DFT results

Within DFT (r2SCAN), S in place of Si at the coincidence phase boundary where Si-terminated NiSi₂(111) meets Si-terminated 3C-SiC(111) (solute on an Si site 2.4 Å from the interface, one per 1.13 nm², 9:13 cell match, 13.9° rotation, SiC strain 2.9% and 2.9%) (remark: not checked against measurements; an idealized interface, with no sites tried inside the SiC) is found to have a segregation energy from a substitutional site in bulk NiSi2 (negative if bound) of -0.14 eV.
substitutional As on Si sites at the Σ11 (113)[11̄0] symmetric tilt grain boundary of fluorite-type NiSi₂ (solute at the most compressed Si site of the GB, 1 atom per 0.72 nm²) was studied in DFT (r2SCAN) (remark: not checked against measurements), where its segregation energy from a substitutional site in bulk NiSi2 (negative if bound) equals 0.12 eV.